Computed values

With HSE06 + transition-state theory with r²SCAN prefactors, we obtain for V_O in a-In-Ga-O (In:Ga = 1:5) (180-atom model no. 6) (remark: a learned potential made the glass; not checked against measurements; corrected for the glass's own relaxation) an effective activation energy of defect diffusion, charge state +2, 100 to 400 °C of 1.95 eV and a log10 D_0 (cm²/s), q = +2, 100–400 °C of -0.8.
Calculations on H interstitial in amorphous In-Ga-O (In:Ga = 3:1) (180-atom model no. 2) with HSE06 (relaxed in HSE06) + transition-state theory with r²SCAN prefactors (remark: a learned potential made the glass; the activation energy is too high, to judge by measurements) yield an effective activation energy of defect diffusion, charge state +1, 100 to 400 °C of 1.15 eV and a log10 D_0 (cm²/s), q = +1, 100–400 °C of -1.8.
Calculations on a-InGaZnO4 (cooled at 270 K/ps) with interstitial H (168-atom model no. 5) with HSE06 (relaxed in HSE06) + transition-state theory with r²SCAN prefactors (remark: a learned potential made the glass; the activation energy is too high, to judge by measurements) yield an effective activation energy of defect diffusion, charge state +1, 100 to 400 °C of 0.98 eV and a log10 D_0 (cm²/s), q = +1, 100–400 °C of -1.6.
With HSE06 + transition-state theory with r²SCAN prefactors, we obtain for H interstitial in amorphous Ga-Zn-O (Ga:Zn = 1:2) (averaged over samples) (remark: a learned potential made the glass; the activation energy is too high, to judge by measurements) an effective activation energy of defect diffusion, charge state +1, 100 to 400 °C of 1.34 eV.